monoclinic MnZnLa₂O₆; r²SCAN+U; principal component of the electric field gradient at the lanthanum site: -10.6 ×10²¹ V/m²; La-site field-gradient asymmetry parameter: 0.25; La NQCC (absolute value): 53.0 MHz; position of the highest-frequency peak in the lanthanum NQR spectrum: 11.3 MHz; principal component of the electric field gradient at the zinc site: -0.28 ×10²¹ V/m²; Zn-site field-gradient asymmetry parameter: 1